Simulation summary

Q: What does r²SCAN give for Lu2 Mg1 Se4 (Fd-3m)?
A: The ΔE_f is -1.93 eV atom⁻¹.

Task: estimate the r²SCAN result for CrTe2 (Pa-3).
Answer: G 31 GPa and elastic modulus 77 GPa

Q: What does r²SCAN give for B50 C2 Mg1 (P222)?
A: The magnetization M is 0.00 μ_B/atom.

Q: What does r²SCAN give for B6 Mn1 Zr2 (Pbam)?
A: The B_0 is 209 GPa.

Q: What does r²SCAN give for Sc5Co4Pd6Al4Sb (I-4)?
A: The G is 56 GPa and the elastic modulus is 146 GPa.

Q: What does r2SCAN+rVV10 give for Ge2 S6 Te1 (C2/c)?
A: The density ρ is 3.71 g/cm3, the formation energy ΔE_cp relative to the most competing phases is 99 meV per atom and the cohesive energy per atom is 3.40 eV atom⁻¹.

Task: estimate the r²SCAN result for Si1 Ta4 (C2).
Answer: ΔE_f -0.30 eV atom⁻¹

Task: estimate the r²SCAN result for a Nb1 Sn1(100) slab (P2_13).
Answer: surface energy per unit area 1.32 J m⁻²

Task: estimate the r²SCAN result for Zr2TiO6 (P-62m).
Answer: ΔE_f -3.39 eV atom⁻¹

Task: estimate the r2SCAN+DMFT at 600 K with a fixed double counting result for YFeAl2 (Cmcm) (double counting: fixed, bands: r2scan, kelvin: 600).
Answer: percentage of magnetic-ion-derived states at the poorer edge of the DMFT gap E_g, reported as 0 if E_g is zero or set by a wide band 0.00 %

Q: What does r²SCAN give for CaCu3Rh2Ge2O12 (Pn-3)?
A: The magnetization M is 0.05 μ_B/atom.

Q: What does r²SCAN give for a Bi1 Ga1 O3(110) slab (Pnma)?
A: The surface energy per unit area is 0.84 J m⁻².